First-principles data

Al3Sc in Pm-3m, randomly placed interstitial B atoms, 12.0 per 100 lattice sites, atoms at rest, averaged over directions by PBEsol + Kubo-Greenwood (remark: not checked against measurements) → residual resistivity 82.5 μΩ cm, residual resistivity per defect concentration 6.9 μΩ cm per % of sites
Ta in Im-3m, randomly placed interstitial F atoms, 6.0 per 100 lattice sites, atoms at rest, averaged over directions by LDA + Kubo-Greenwood on PBEsol geometries (remark: not checked against measurements) → residual resistivity 34.1 μΩ cm, residual resistivity per defect concentration 5.7 μΩ cm per % of sites
molybdenum (Mo) in Im$\bar{3}$m, randomly distributed I_Mo substitutional defects, mean over directions with stationary atoms, 6.0 defects for every 100 sites of the host lattice by r²SCAN + Kubo-Greenwood on PBEsol geometries → residual resistivity 50.2 μΩ cm, residual resistivity per defect concentration 8.4 μΩ cm per % of sites
aluminum (Al) in Fm$\bar{3}$m, randomly distributed Ge_Al substitutional defects, mean over directions with stationary atoms, 12.0 defects for every 100 sites of the host lattice by r²SCAN + Kubo-Greenwood on PBEsol geometries → residual resistivity 7.3 μΩ cm, residual resistivity per defect concentration 0.61 μΩ cm per % of sites